Computed values

- FeO3V (space group P21/c): r2SCAN+U bulk modulus divided by modulus of rigidity 2.78, longitudinal elastic wave velocity (vl) 7.10 km/s, sound velocity vT (shear mode) 3.50 km/s, average speed of sound 3.93 km/s, Debye temperature 532 K, minimum lattice thermal conductivity 1.6 W/(m K)
- CrPSe3S (space group C2/m): r2SCAN+rVV10 bulk modulus divided by modulus of rigidity 1.65, longitudinal elastic wave velocity (vl) 3.58 km/s, sound velocity vT (shear mode) 2.07 km/s, average speed of sound 2.30 km/s, Debye temperature 243 K, minimum lattice thermal conductivity 0.54 W/(m K)
- Al2CaGa (space group Pnma): r²SCAN (remark: metallic, and in good metals electrons carry most of the heat) bulk modulus divided by modulus of rigidity 1.49, longitudinal elastic wave velocity (vl) 5.90 km/s, sound velocity vT (shear mode) 3.51 km/s, average speed of sound 3.89 km/s, Debye temperature 414 K, minimum lattice thermal conductivity 0.92 W/(m K)
- C14H16CdN2O6 (space group P21/c): r2SCAN+rVV10 bulk modulus divided by modulus of rigidity 3.41, longitudinal elastic wave velocity (vl) 3.67 km/s, sound velocity vT (shear mode) 1.69 km/s, average speed of sound 1.90 km/s, Debye temperature 269 K, minimum lattice thermal conductivity 0.88 W/(m K)
- SiC (space group P63mc): r²SCAN bulk modulus divided by modulus of rigidity 1.12, longitudinal elastic wave velocity (vl) 12.4 km/s, sound velocity vT (shear mode) 7.93 km/s, average speed of sound 8.72 km/s, Debye temperature 1191 K, minimum lattice thermal conductivity 3.3 W/(m K); vs experiment: SiC (phase not stated): longitudinal speed of sound 11400 m/s (ceramic, sintered plate, average of nine points, ultrasonic pulse-echo), transverse speed of sound 7600 m/s, or 7.6 km/s (ceramic, 1.8% porosity), Debye temperature 1200 K (298 K)
- Ba2Cu2F7 (space group P-1): r²SCAN bulk modulus divided by modulus of rigidity 2.91, longitudinal elastic wave velocity (vl) 3.53 km/s, sound velocity vT (shear mode) 1.71 km/s, average speed of sound 1.92 km/s, Debye temperature 223 K, minimum lattice thermal conductivity 0.58 W/(m K)
- Al2P4Sr3 (space group C2/c): r²SCAN bulk modulus divided by modulus of rigidity 1.68, longitudinal elastic wave velocity (vl) 5.53 km/s, sound velocity vT (shear mode) 3.19 km/s, average speed of sound 3.54 km/s, Debye temperature 361 K, minimum lattice thermal conductivity 0.78 W/(m K)
- Ba(OH)2·3H2O (space group Pnma): r2SCAN+rVV10 bulk modulus divided by modulus of rigidity 2.22, longitudinal elastic wave velocity (vl) 4.48 km/s, sound velocity vT (shear mode) 2.37 km/s, average speed of sound 2.65 km/s, Debye temperature 382 K, minimum lattice thermal conductivity 1.2 W/(m K)
- SrPdAl5 (space group P4/mmm): r²SCAN (remark: metallic, and in good metals electrons carry most of the heat) bulk modulus divided by modulus of rigidity 1.30, longitudinal elastic wave velocity (vl) 6.11 km/s, sound velocity vT (shear mode) 3.76 km/s, average speed of sound 4.15 km/s, Debye temperature 459 K, minimum lattice thermal conductivity 1.0 W/(m K)
- ZnInGaTeS3 (space group P1): r2SCAN+rVV10 bulk modulus divided by modulus of rigidity 1.93, longitudinal elastic wave velocity (vl) 4.04 km/s, sound velocity vT (shear mode) 2.24 km/s, average speed of sound 2.49 km/s, Debye temperature 255 K, minimum lattice thermal conductivity 0.56 W/(m K)
- Cl6CuRb2Rh (space group Fm-3m): r²SCAN bulk modulus divided by modulus of rigidity 2.78, longitudinal elastic wave velocity (vl) 4.08 km/s, sound velocity vT (shear mode) 2.01 km/s, average speed of sound 2.26 km/s, Debye temperature 236 K, minimum lattice thermal conductivity 0.55 W/(m K)
- Nb3NiS6 (space group P6322): r²SCAN (remark: metallic, and in good metals electrons carry most of the heat) bulk modulus divided by modulus of rigidity 1.40, longitudinal elastic wave velocity (vl) 5.85 km/s, sound velocity vT (shear mode) 3.53 km/s, average speed of sound 3.91 km/s, Debye temperature 449 K, minimum lattice thermal conductivity 1.1 W/(m K)
- Fe2PdPt (space group Cmmm): r²SCAN (remark: metallic, and in good metals electrons carry most of the heat) bulk modulus divided by modulus of rigidity 2.42, longitudinal elastic wave velocity (vl) 4.99 km/s, sound velocity vT (shear mode) 2.57 km/s, average speed of sound 2.88 km/s, Debye temperature 358 K, minimum lattice thermal conductivity 0.98 W/(m K)
- C9H6CoN8O2 (space group C2): r2SCAN+rVV10 bulk modulus divided by modulus of rigidity 2.48, longitudinal elastic wave velocity (vl) 4.86 km/s, sound velocity vT (shear mode) 2.49 km/s, average speed of sound 2.79 km/s, Debye temperature 380 K, minimum lattice thermal conductivity 1.1 W/(m K)
- CrNi2Ru (space group Pmmn): r²SCAN (remark: metallic, and in good metals electrons carry most of the heat) bulk modulus divided by modulus of rigidity 2.11, longitudinal elastic wave velocity (vl) 5.88 km/s, sound velocity vT (shear mode) 3.17 km/s, average speed of sound 3.54 km/s, Debye temperature 463 K, minimum lattice thermal conductivity 1.3 W/(m K)
- Cu3MgMn4O12 (space group Im-3): r2SCAN+U bulk modulus divided by modulus of rigidity 1.82, longitudinal elastic wave velocity (vl) 8.29 km/s, sound velocity vT (shear mode) 4.67 km/s, average speed of sound 5.19 km/s, Debye temperature 738 K, minimum lattice thermal conductivity 2.2 W/(m K)
- Nb6MoFe (space group I4/mmm): r²SCAN (remark: metallic, and in good metals electrons carry most of the heat) bulk modulus divided by modulus of rigidity 3.08, longitudinal elastic wave velocity (vl) 5.51 km/s, sound velocity vT (shear mode) 2.62 km/s, average speed of sound 2.95 km/s, Debye temperature 342 K, minimum lattice thermal conductivity 0.91 W/(m K)
- Ba2IrO6 (space group P63mc): r²SCAN (remark: metallic, and in good metals electrons carry most of the heat) bulk modulus divided by modulus of rigidity 2.35, longitudinal elastic wave velocity (vl) 4.10 km/s, sound velocity vT (shear mode) 2.13 km/s, average speed of sound 2.39 km/s, Debye temperature 290 K, minimum lattice thermal conductivity 0.78 W/(m K)
- B2IrTa2 (space group P4/mbm): r²SCAN (remark: metallic, and in good metals electrons carry most of the heat) bulk modulus divided by modulus of rigidity 1.83, longitudinal elastic wave velocity (vl) 5.81 km/s, sound velocity vT (shear mode) 3.27 km/s, average speed of sound 3.64 km/s, Debye temperature 474 K, minimum lattice thermal conductivity 1.3 W/(m K)
- Al4Au4Sr3 (space group I-43m): r²SCAN (remark: metallic, and in good metals electrons carry most of the heat) bulk modulus divided by modulus of rigidity 4.12, longitudinal elastic wave velocity (vl) 3.50 km/s, sound velocity vT (shear mode) 1.50 km/s, average speed of sound 1.69 km/s, Debye temperature 176 K, minimum lattice thermal conductivity 0.44 W/(m K)
- BaMg2O7Zr2 (space group I4/mmm): r²SCAN bulk modulus divided by modulus of rigidity 1.67, longitudinal elastic wave velocity (vl) 7.40 km/s, sound velocity vT (shear mode) 4.27 km/s, average speed of sound 4.74 km/s, Debye temperature 602 K, minimum lattice thermal conductivity 1.6 W/(m K)
- K2S4SrTh (space group P2/m): r2SCAN+rVV10 bulk modulus divided by modulus of rigidity 1.62, longitudinal elastic wave velocity (vl) 4.39 km/s, sound velocity vT (shear mode) 2.56 km/s, average speed of sound 2.84 km/s, Debye temperature 277 K, minimum lattice thermal conductivity 0.57 W/(m K)
- Sr5In2Bi6 (space group Pbam): r2SCAN+rVV10 (remark: metallic, and in good metals electrons carry most of the heat) bulk modulus divided by modulus of rigidity 1.56, longitudinal elastic wave velocity (vl) 2.96 km/s, sound velocity vT (shear mode) 1.74 km/s, average speed of sound 1.93 km/s, Debye temperature 175 K, minimum lattice thermal conductivity 0.33 W/(m K)
- Au4Ga2Sn5 (space group C2/m): r²SCAN (remark: metallic, and in good metals electrons carry most of the heat) bulk modulus divided by modulus of rigidity 5.72, longitudinal elastic wave velocity (vl) 2.88 km/s, sound velocity vT (shear mode) 1.09 km/s, average speed of sound 1.23 km/s, Debye temperature 130 K, minimum lattice thermal conductivity 0.35 W/(m K)
- Cs2MoCl6 (space group Fm-3m): r2SCAN+U+rVV10 bulk modulus divided by modulus of rigidity 2.73, longitudinal elastic wave velocity (vl) 2.58 km/s, sound velocity vT (shear mode) 1.28 km/s, average speed of sound 1.44 km/s, Debye temperature 139 K, minimum lattice thermal conductivity 0.30 W/(m K)
- Hf3N6Sc2Zr (space group C2/m): r²SCAN (remark: metallic, and in good metals electrons carry most of the heat) bulk modulus divided by modulus of rigidity 1.40, longitudinal elastic wave velocity (vl) 7.20 km/s, sound velocity vT (shear mode) 4.36 km/s, average speed of sound 4.81 km/s, Debye temperature 634 K, minimum lattice thermal conductivity 1.7 W/(m K)
- Ca2InAlSe5 (space group Cmc21): r2SCAN+rVV10 bulk modulus divided by modulus of rigidity 2.22, longitudinal elastic wave velocity (vl) 3.97 km/s, sound velocity vT (shear mode) 2.11 km/s, average speed of sound 2.36 km/s, Debye temperature 242 K, minimum lattice thermal conductivity 0.54 W/(m K)
- Pt8Sn (space group I4/mmm): r²SCAN (remark: metallic, and in good metals electrons carry most of the heat) bulk modulus divided by modulus of rigidity 4.39, longitudinal elastic wave velocity (vl) 4.08 km/s, sound velocity vT (shear mode) 1.70 km/s, average speed of sound 1.93 km/s, Debye temperature 229 K, minimum lattice thermal conductivity 0.66 W/(m K)
- GaNiO4Zn (space group C2/c): r2SCAN+U bulk modulus divided by modulus of rigidity 2.44, longitudinal elastic wave velocity (vl) 6.98 km/s, sound velocity vT (shear mode) 3.59 km/s, average speed of sound 4.03 km/s, Debye temperature 555 K, minimum lattice thermal conductivity 1.7 W/(m K)
- Ca2ScPt7Si3 (space group I-4m2): r²SCAN (remark: metallic, and in good metals electrons carry most of the heat) bulk modulus divided by modulus of rigidity 2.68, longitudinal elastic wave velocity (vl) 4.46 km/s, sound velocity vT (shear mode) 2.23 km/s, average speed of sound 2.50 km/s, Debye temperature 287 K, minimum lattice thermal conductivity 0.74 W/(m K)
- MgPdY4 (space group F-43m): r²SCAN (remark: metallic, and in good metals electrons carry most of the heat) bulk modulus divided by modulus of rigidity 2.43, longitudinal elastic wave velocity (vl) 4.05 km/s, sound velocity vT (shear mode) 2.09 km/s, average speed of sound 2.34 km/s, Debye temperature 229 K, minimum lattice thermal conductivity 0.50 W/(m K)
- CuMg2Pd4Sb (space group R-3m): r²SCAN (remark: metallic, and in good metals electrons carry most of the heat) bulk modulus divided by modulus of rigidity 4.48, longitudinal elastic wave velocity (vl) 4.33 km/s, sound velocity vT (shear mode) 1.79 km/s, average speed of sound 2.03 km/s, Debye temperature 242 K, minimum lattice thermal conductivity 0.70 W/(m K)